Relaxed structures from a DFT study of Cr on Ga's site at the As core of the Lomer edge dislocation in GaAs (F-43m)

They can include metastable forms and reference structures, such as a clean host or a free molecule. Learned potentials proposed many of the starting structures, and made any amorphous part.

The defect in the dipole's cell (As280CrGa279, charge -1, net moment 4 μB), relaxed in r2SCAN:
560
Lattice="19.9079 -20.1493 -2.0116 19.9108 20.1493 1.9971 0 0 16.0337" pbc="T T T"
Ga 19.96 -17.994 -0.005
As 22.055 -16.559 -0.006
As 18.11 -16.473 0.006
Ga 24.435 -12.282 -0.008
Ga 20.447 -12.241 -0.005
Ga 16.546 -12.144 -0.006
Ga 12.632 -11.982 -0.006
As 26.513 -10.884 -0.009
As 18.532 -10.753 -0.005
As 22.459 -10.806 -0.007
As 10.616 -10.675 -0.005
As 14.639 -10.679 -0.005
Ga 8.629 -6.675 -0.003
Ga 12.595 -6.675 -0.005
Ga 16.497 -6.564 -0.005
Ga 20.37 -6.475 -0.007
Ga 24.385 -6.464 -0.009
Ga 28.483 -6.371 -0.01
Ga 32.568 -6.367 -0.01
As 10.612 -5.363 -0.004
As 6.723 -5.224 -0.003
As 14.502 -5.225 -0.005
As 18.355 -5.037 -0.007
As 22.32 -5.027 -0.008
As 26.362 -4.974 -0.009
As 34.67 -4.959 -0.011
As 30.521 -4.845 -0.01
Ga 9.397 -1.239 -0.004
Ga 11.832 -1.239 -0.003
Ga 5.553 -0.822 -0.001
Ga 15.678 -0.822 -0.006
Ga 1.546 -0.737 0
Ga 19.694 -0.742 -0.007
Ga 23.734 -0.7 -0.008
Ga 37.32 -0.654 -0.012
Ga 27.839 -0.632 -0.01
Cr 33.39 -0.597 -0.013
As 19.545 -19.4 1.994
Ga 18.308 -15.077 2.009
Ga 22.262 -15.138 1.999
As 20.341 -13.658 2.003
As 24.35 -13.735 1.997
As 16.476 -13.519 2
Ga 18.531 -9.36 1.999
Ga 22.459 -9.362 1.997
Ga 26.504 -9.393 1.995
Ga 30.525 -9.401 1.995
Ga 10.614 -9.333 1.999
Ga 14.626 -9.333 1.998
As 8.604 -8.018 2.001
As 12.622 -8.017 1.999
As 16.577 -7.933 1.999
As 20.471 -7.898 1.997
As 24.467 -7.926 1.996
As 28.511 -7.877 1.993
Ga 10.612 -4.03 2.001
Ga 6.839 -3.862 2.002
Ga 14.385 -3.863 2
Ga 18.16 -3.624 1.997
Ga 22.133 -3.595 1.996
Ga 26.232 -3.516 1.995
Ga 34.753 -3.486 1.997
Ga 30.57 -3.37 2.025
As 8.787 -2.513 2
As 12.437 -2.514 2.001
As 5.113 -2.215 2.003
As 16.109 -2.214 1.998
As 20.049 -2.149 1.997
As 24.061 -2.12 1.996
As 36.962 -2.105 1.98
As 28.234 -2.034 1.998
As 32.743 -2 1.985
Ga 8.184 1.909 2.003
Ga 13.05 1.91 1.999
Ga 4.059 2.101 2.005
Ga 17.181 2.098 1.998
Ga 21.196 2.145 1.996
Ga 25.137 2.2 1.993
Ga 35.988 2.235 1.977
Ga 32.279 2.644 1.972
Ga 28.81 2.669 1.98
As 10.618 3.106 2.001
As 6.245 3.469 2.003
As 14.993 3.466 2
As 19.1 3.583 1.998
As 23.074 3.634 1.996
As 26.783 3.923 1.991
As 34.293 3.921 1.992
As 30.55 4.259 1.987
Ga 8.603 7.719 2.002
Ga 12.634 7.719 2.001
Ga 16.708 7.866 1.999
Ga 20.7 7.901 1.997
Ga 24.597 8.005 1.995
Ga 28.514 8.165 1.992
As 10.617 9.242 2.001
As 14.629 9.266 2
As 18.686 9.338 1.999
As 22.609 9.395 1.996
As 26.505 9.467 1.994
Ga 24.638 13.587 1.995
Ga 16.741 13.698 2
Ga 20.761 13.679 1.998
As 18.81 15.127 1.999
As 22.779 15.112 1.997
Ga 19.941 -18.003 3.999
As 22.039 -16.564 4
As 18.067 -16.509 4
Ga 24.433 -12.283 4.001
Ga 20.446 -12.242 4.007
Ga 16.543 -12.142 4.002
Ga 12.63 -11.982 4.002
As 26.512 -10.886 3.999
As 18.531 -10.753 4.003
As 22.458 -10.806 4.003
As 10.615 -10.675 4.004
As 14.636 -10.678 4.003
Ga 8.629 -6.676 4.005
Ga 12.595 -6.675 4.003
Ga 16.496 -6.563 4.003
Ga 20.368 -6.474 4.001
Ga 24.382 -6.465 4
Ga 28.467 -6.391 4.006
Ga 32.572 -6.382 4.002
As 10.611 -5.363 4.005
As 6.723 -5.225 4.006
As 14.501 -5.224 4.004
As 18.354 -5.037 4.002
As 22.319 -5.028 4.001
As 26.359 -4.977 3.999
As 34.679 -4.972 3.994
As 30.508 -4.881 4.009
Ga 9.395 -1.238 4.005
Ga 11.83 -1.238 4.005
Ga 5.546 -0.822 4.007
Ga 15.677 -0.822 4.002
Ga 1.528 -0.74 4.006
Ga 19.693 -0.743 4.001
Ga 23.733 -0.7 3.999
Ga 33.2 -0.671 3.992
Ga 37.299 -0.692 3.986
Ga 27.829 -0.625 3.992
As 7.746 0.528 4.006
As 13.48 0.528 4.003
As 3.672 0.695 4.008
As 17.555 0.694 4.002
As 21.588 0.744 4.001
As 25.627 0.815 4
As 35.412 0.826 3.973
As 29.29 1.342 3.995
As 31.778 1.332 3.996
Ga 10.618 4.633 4.005
Ga 6.405 4.911 4.008
Ga 14.831 4.909 4.003
Ga 18.885 5.007 4.002
Ga 22.853 5.051 4
Ga 26.685 5.298 3.994
Ga 34.372 5.298 3.99
Ga 30.534 5.565 3.988
As 8.584 6.213 4.006
As 12.652 6.212 4.004
As 16.795 6.411 4.003
As 20.814 6.476 4.001
As 24.669 6.626 3.998
As 28.523 6.829 3.994
As 32.538 6.835 3.995
Ga 14.636 10.759 4.004
Ga 18.679 10.787 4.002
Ga 22.607 10.791 4
Ga 26.513 10.814 3.998
As 16.67 12.226 4.001
As 24.561 12.216 3.999
As 12.626 12.274 4.004
As 20.665 12.252 4.001
Ga 22.969 16.526 4.001
Ga 18.982 16.567 3.999
As 21.081 18.003 3.999
As 19.544 -19.403 6.006
Ga 18.288 -15.099 6.006
Ga 22.254 -15.142 6.005
As 20.326 -13.671 6.005
As 24.344 -13.739 6.003
As 16.475 -13.518 6.007
Ga 18.529 -9.359 6.007
Ga 22.459 -9.36 6.005
Ga 26.499 -9.4 6.006
Ga 10.613 -9.334 6.008
Ga 14.624 -9.333 6.007
As 8.604 -8.018 6.01
As 12.621 -8.017 6.008
As 16.576 -7.932 6.007
As 20.47 -7.899 6.005
As 24.467 -7.927 6.004
As 28.506 -7.889 6.006
Ga 10.612 -4.03 6.009
Ga 6.84 -3.863 6.01
Ga 14.385 -3.863 6.008
Ga 18.16 -3.624 6.006
Ga 22.133 -3.596 6.004
Ga 26.228 -3.521 6.002
Ga 34.816 -3.524 6.003
Ga 30.53 -3.378 6.005
As 8.788 -2.513 6.009
As 12.437 -2.513 6.009
As 5.115 -2.215 6.011
As 16.109 -2.214 6.007
As 20.049 -2.148 6.006
As 24.062 -2.119 6.004
As 36.979 -2.115 5.996
As 28.228 -2.027 6.002
As 32.815 -2.031 6.02
Ga 8.178 1.908 6.011
Ga 13.048 1.91 6.008
Ga 4.048 2.098 6.012
Ga 17.18 2.098 6.006
Ga 21.194 2.145 6.005
Ga 25.132 2.202 6.003
Ga 35.915 2.195 5.983
Ga 28.796 2.678 5.997
Ga 32.261 2.676 5.994
As 10.615 3.105 6.009
As 6.237 3.467 6.011
As 14.992 3.466 6.008
As 19.098 3.583 6.006
As 23.07 3.636 6.005
As 26.772 3.93 6.002
As 34.282 3.932 5.999
As 30.528 4.276 5.999
Ga 8.601 7.717 6.011
Ga 12.634 7.717 6.009
Ga 16.709 7.865 6.007
Ga 20.7 7.9 6.005
Ga 24.597 8.005 6.002
Ga 28.513 8.164 5.999
As 10.617 9.239 6.009
As 14.629 9.264 6.007
As 18.686 9.338 6.006
As 22.609 9.395 6.004
As 26.505 9.467 6.001
Ga 24.639 13.585 6.003
Ga 16.751 13.688 6.005
Ga 20.763 13.678 6.005
As 18.813 15.127 6.003
As 22.78 15.111 6.005
Ga 19.941 -18.003 8.013
As 22.039 -16.564 8.009
As 18.067 -16.509 8.012
Ga 24.431 -12.286 8.007
Ga 20.445 -12.242 8.004
Ga 16.543 -12.142 8.012
Ga 12.63 -11.982 8.013
As 26.508 -10.892 8.007
As 18.53 -10.753 8.01
As 22.457 -10.807 8.006
As 10.615 -10.675 8.013
As 14.636 -10.678 8.011
Ga 8.629 -6.676 8.014
Ga 12.595 -6.675 8.012
Ga 16.496 -6.564 8.011
Ga 20.368 -6.475 8.009
Ga 24.382 -6.467 8.008
Ga 28.468 -6.388 8.007
Ga 32.579 -6.387 8.006
As 10.612 -5.363 8.013
As 6.724 -5.224 8.014
As 14.501 -5.224 8.012
As 18.354 -5.037 8.01
As 22.319 -5.028 8.009
As 26.359 -4.977 8.007
As 34.689 -4.983 8.006
As 30.519 -4.87 8.007
Ga 9.395 -1.238 8.013
Ga 11.83 -1.238 8.013
Ga 5.545 -0.822 8.016
Ga 15.677 -0.822 8.011
Ga 1.528 -0.742 8.017
Ga 19.693 -0.743 8.01
Ga 23.732 -0.7 8.009
Ga 37.308 -0.701 8.005
Ga 27.827 -0.625 8.007
Ga 33.227 -0.627 8.005
As 7.745 0.528 8.015
As 13.48 0.528 8.012
As 3.67 0.695 8.017
As 17.554 0.694 8.01
As 21.588 0.744 8.009
As 25.626 0.816 8.009
As 35.421 0.822 8.003
As 29.285 1.344 8.005
As 31.772 1.345 8.004
Ga 10.616 4.631 8.013
Ga 6.4 4.909 8.015
Ga 14.831 4.908 8.012
Ga 18.884 5.007 8.01
Ga 22.851 5.052 8.009
Ga 26.681 5.303 8.006
Ga 34.373 5.301 8.004
Ga 30.528 5.573 8.004
As 8.581 6.21 8.014
As 12.652 6.21 8.012
As 16.795 6.41 8.011
As 20.813 6.477 8.01
As 24.666 6.629 8.008
As 28.518 6.834 8.006
As 32.537 6.835 8.005
Ga 10.616 10.742 8.015
Ga 14.64 10.753 8.013
Ga 18.682 10.784 8.01
Ga 22.608 10.79 8.008
Ga 26.514 10.812 8.007
As 16.673 12.221 8.01
As 24.562 12.214 8.008
As 12.629 12.265 8.014
As 20.666 12.251 8.009
Ga 22.973 16.525 8.009
Ga 18.998 16.557 8.01
As 21.085 18.002 8.009
As 19.545 -19.4 10.019
Ga 18.308 -15.077 10.003
Ga 22.261 -15.139 10.012
As 20.34 -13.658 10.008
As 24.349 -13.737 10.012
As 16.476 -13.519 10.015
Ga 18.53 -9.36 10.014
Ga 22.457 -9.363 10.011
Ga 26.499 -9.401 10.009
Ga 10.614 -9.334 10.018
Ga 14.625 -9.334 10.016
As 8.604 -8.018 10.018
As 12.622 -8.017 10.016
As 16.577 -7.933 10.015
As 20.47 -7.899 10.013
As 24.466 -7.929 10.011
As 28.505 -7.889 10.008
Ga 10.612 -4.03 10.018
Ga 6.84 -3.863 10.018
Ga 14.385 -3.863 10.017
Ga 18.16 -3.625 10.014
Ga 22.133 -3.596 10.013
Ga 26.228 -3.521 10.013
Ga 34.815 -3.523 10.009
Ga 30.529 -3.377 10.009
As 8.788 -2.513 10.017
As 12.437 -2.513 10.018
As 5.114 -2.215 10.02
As 16.109 -2.214 10.015
As 20.049 -2.149 10.014
As 24.061 -2.119 10.013
As 36.978 -2.115 10.013
As 28.228 -2.026 10.012
As 32.815 -2.03 9.992
Ga 8.178 1.909 10.019
Ga 13.048 1.91 10.016
Ga 4.047 2.098 10.022
Ga 17.18 2.098 10.014
Ga 21.193 2.145 10.014
Ga 25.132 2.203 10.014
Ga 35.915 2.194 10.024
Ga 28.796 2.677 10.014
Ga 32.261 2.677 10.013
As 10.615 3.105 10.018
As 6.237 3.467 10.019
As 14.992 3.466 10.016
As 19.098 3.583 10.015
As 23.07 3.636 10.014
As 26.772 3.93 10.011
As 34.282 3.932 10.01
As 30.528 4.276 10.01
Ga 8.6 7.714 10.018
Ga 12.634 7.715 10.017
Ga 16.71 7.864 10.016
Ga 20.7 7.9 10.015
Ga 24.596 8.005 10.014
Ga 28.512 8.165 10.013
As 10.617 9.236 10.018
As 14.631 9.261 10.017
As 18.686 9.338 10.016
As 22.609 9.395 10.014
As 26.504 9.467 10.013
Ga 24.64 13.585 10.012
Ga 16.759 13.678 10.017
Ga 20.766 13.676 10.015
As 18.816 15.124 10.016
As 22.781 15.111 10.014
Ga 19.959 -17.994 12.018
As 22.054 -16.559 12.017
As 18.109 -16.472 12.006
Ga 24.435 -12.282 12.016
Ga 20.447 -12.241 12.016
Ga 16.546 -12.144 12.02
Ga 12.632 -11.982 12.021
As 26.512 -10.885 12.017
As 18.532 -10.753 12.019
As 22.459 -10.806 12.016
As 10.616 -10.675 12.022
As 14.638 -10.679 12.02
Ga 8.629 -6.676 12.022
Ga 12.596 -6.675 12.021
Ga 16.497 -6.564 12.02
Ga 20.368 -6.475 12.017
Ga 24.381 -6.467 12.015
Ga 28.466 -6.392 12.008
Ga 32.572 -6.382 12.011
As 10.612 -5.363 12.022
As 6.723 -5.224 12.022
As 14.502 -5.225 12.02
As 18.354 -5.037 12.018
As 22.318 -5.028 12.017
As 26.358 -4.978 12.016
As 34.678 -4.971 12.019
As 30.507 -4.881 12.004
Ga 9.395 -1.238 12.022
Ga 11.83 -1.238 12.022
Ga 5.546 -0.822 12.025
Ga 15.677 -0.822 12.019
Ga 1.528 -0.74 12.028
Ga 19.693 -0.743 12.019
Ga 23.733 -0.7 12.018
Ga 33.201 -0.67 12.02
Ga 37.298 -0.692 12.023
Ga 27.829 -0.625 12.022
As 7.746 0.528 12.024
As 13.48 0.528 12.02
As 3.672 0.696 12.027
As 17.555 0.694 12.019
As 21.588 0.744 12.018
As 25.627 0.815 12.017
As 35.412 0.827 12.035
As 29.29 1.342 12.016
As 31.778 1.333 12.011
Ga 10.618 4.631 12.022
Ga 6.404 4.91 12.023
Ga 14.832 4.908 12.021
Ga 18.885 5.007 12.02
Ga 22.852 5.052 12.019
Ga 26.684 5.299 12.019
Ga 34.372 5.298 12.019
Ga 30.533 5.566 12.021
As 8.583 6.211 12.023
As 12.653 6.211 12.022
As 16.796 6.41 12.021
As 20.814 6.476 12.019
As 24.669 6.627 12.018
As 28.522 6.829 12.018
As 32.538 6.835 12.014
Ga 10.616 10.741 12.021
Ga 14.64 10.752 12.021
Ga 18.682 10.784 12.022
Ga 22.607 10.791 12.018
Ga 26.513 10.814 12.017
As 16.673 12.221 12.024
As 24.562 12.215 12.017
As 12.629 12.265 12.021
As 20.666 12.252 12.02
Ga 22.973 16.526 12.019
Ga 18.997 16.557 12.022
As 21.084 18.002 12.02
As 19.575 -19.392 14.023
Ga 18.31 -15.077 14.023
Ga 22.265 -15.137 14.022
As 20.343 -13.658 14.022
As 24.352 -13.734 14.021
As 16.477 -13.52 14.024
Ga 18.531 -9.36 14.023
Ga 22.459 -9.362 14.021
Ga 26.504 -9.393 14.021
Ga 30.525 -9.401 14.019
Ga 10.614 -9.333 14.025
Ga 14.626 -9.334 14.024
As 8.604 -8.018 14.027
As 12.623 -8.017 14.025
As 16.577 -7.933 14.024
As 20.471 -7.899 14.022
As 24.467 -7.927 14.021
As 28.51 -7.878 14.021
Ga 10.612 -4.03 14.026
Ga 6.839 -3.862 14.026
Ga 14.385 -3.863 14.025
Ga 18.16 -3.625 14.023
Ga 22.133 -3.595 14.021
Ga 26.232 -3.517 14.019
Ga 34.752 -3.485 14.017
Ga 30.567 -3.37 13.989
As 8.787 -2.513 14.026
As 12.437 -2.514 14.026
As 5.114 -2.215 14.029
As 16.109 -2.214 14.023
As 20.049 -2.149 14.023
As 24.061 -2.12 14.021
As 36.961 -2.104 14.029
As 28.233 -2.035 14.016
As 32.741 -1.998 14.027
Ga 8.184 1.909 14.028
Ga 13.05 1.91 14.025
Ga 4.059 2.101 14.029
Ga 17.181 2.098 14.023
Ga 21.196 2.145 14.023
Ga 25.137 2.2 14.024
Ga 35.987 2.236 14.031
Ga 32.277 2.647 14.034
Ga 28.809 2.669 14.031
As 10.618 3.105 14.026
As 6.245 3.469 14.028
As 14.994 3.466 14.025
As 19.1 3.583 14.024
As 23.074 3.635 14.023
As 26.783 3.923 14.022
As 34.293 3.922 14.017
As 30.548 4.261 14.022
Ga 8.602 7.717 14.027
Ga 12.634 7.717 14.026
Ga 16.709 7.865 14.025
Ga 20.7 7.9 14.024
Ga 24.597 8.005 14.021
Ga 28.513 8.165 14.021
As 10.617 9.24 14.027
As 14.63 9.264 14.027
As 18.686 9.338 14.026
As 22.609 9.395 14.022
As 26.505 9.467 14.021
Ga 24.639 13.586 14.021
Ga 16.751 13.689 14.028
Ga 20.763 13.679 14.025
As 18.813 15.128 14.028
As 22.78 15.112 14.023
As 7.751 0.529 16.032
As 13.48 0.528 16.029
As 3.684 0.698 16.034
As 17.555 0.694 16.027
As 21.588 0.743 16.026
As 25.631 0.809 16.026
As 35.487 0.913 16.021
As 29.314 1.321 16.022
As 31.811 1.276 16.018
Ga 10.619 4.633 16.031
Ga 6.407 4.911 16.032
Ga 14.832 4.909 16.029
Ga 18.885 5.007 16.028
Ga 22.853 5.051 16.026
Ga 26.685 5.299 16.024
Ga 34.375 5.293 16.022
Ga 30.537 5.566 16.022
As 8.585 6.213 16.032
As 12.653 6.212 16.03
As 16.796 6.411 16.029
As 20.815 6.476 16.027
As 24.669 6.627 16.025
As 28.524 6.828 16.023
As 32.542 6.834 16.022
Ga 14.636 10.759 16.03
Ga 18.679 10.788 16.03
Ga 22.607 10.791 16.026
Ga 26.513 10.814 16.024
As 16.67 12.226 16.032
As 24.561 12.216 16.025
As 12.626 12.274 16.032
As 20.665 12.252 16.028
Ga 22.969 16.527 16.027
Ga 18.982 16.568 16.032
As 21.081 18.004 16.029
